* (10-10)-oriented lonsdaleite germanium surface, 6.9 Å slab, dangling bonds saturated with H: PBEsol CBM depth below vacuum 3.57 eV
* (11-20)-oriented MgS3Zn2 surface (R3m, No. 160), 5.8 Å thick layer: HSEsol CBM depth below vacuum 2.92 eV
* (100)-oriented AlGa4P5 surface (Imm2, No. 44), 3.9 Å thick layer: HSE06@PBE CBM depth below vacuum 3.47 eV
* PtSe4Sn (C2/m, No. 12), freestanding sheet, N = 2 layers: rSCAN CBM depth below vacuum 4.97 eV
* GeSeSnTe (Pm, No. 6), freestanding sheet, N = 2 layers: HSE06@PBE (remark: doubtful) CBM depth below vacuum 4.47 eV
* Ga3Al2P4As (Imm2), (100) surface, 5.9 Å film: HSE06@PBE CBM depth below vacuum 4.78 eV
* PbSnO2 (P4/nmm), sheet, 4 layers: SCAN CBM depth below vacuum 4.07 eV
* molybdenum sulfide selenide (P-3m1, No. 164), freestanding sheet, N = 4 layers: PW91 CBM depth below vacuum 4.61 eV